cubic perovskite BaVO3, bands: r2scan, kelvin: 600
functional: r²SCAN+DMFT on the frontier bands at 600 K, paramagnetic
paramagnet's gap by DMFT on the frontier bands: 0.0 eV
paramagnet's lasting local moment along one axis by DMFT on the frontier bands: 0.3 μB

cubic MgTi3O6 (No. 206), bands: r2scan, kelvin: 600
functional: r²SCAN+DMFT on the frontier bands at 600 K, paramagnetic
paramagnet's gap by DMFT on the frontier bands: 0.0 eV
paramagnet's lasting local moment along one axis by DMFT on the frontier bands: 0.4 μB

tetragonal Ba3Mo2O7 (No. 139), bands: r2scan, kelvin: 600
functional: r²SCAN+DMFT on the frontier bands at 600 K, paramagnetic
paramagnet's gap by DMFT on the frontier bands: 0.0 eV
paramagnet's lasting local moment along one axis by DMFT on the frontier bands: 0.7 μB

orthorhombic perovskite CaVO3, bands: r2scan, kelvin: 600
functional: r²SCAN+DMFT on the frontier bands at 600 K, paramagnetic
paramagnet's gap by DMFT on the frontier bands: 0.0 eV

orthorhombic LiBa3RuNb4O15 (No. 26), u: 2.8, bands: r2scan, kelvin: 600
functional: r²SCAN+DMFT on the frontier bands at 600 K with U = 2.8 eV, paramagnetic
paramagnet's gap by DMFT on the frontier bands: 0.0 eV
paramagnet's lasting local moment along one axis by DMFT on the frontier bands: 0.5 μB

cubic perovskite BaMoO3, bands: r2scan, kelvin: 600
functional: r²SCAN+DMFT on the frontier bands at 600 K, paramagnetic
paramagnet's gap by DMFT on the frontier bands: 0.0 eV

LiMoO3 (R3c), bands: r2scan, kelvin: 600
functional: r²SCAN+DMFT on the frontier bands at 600 K, paramagnetic
paramagnet's gap by DMFT on the frontier bands: 0.0 eV
mass enhancement by DMFT on the frontier bands: 1.4
electronic heat capacity coefficient γ by DMFT on the frontier bands, per formula unit: 4.8 mJ/(mol K²)
paramagnet's lasting local moment along one axis by DMFT on the frontier bands: 0.2 μB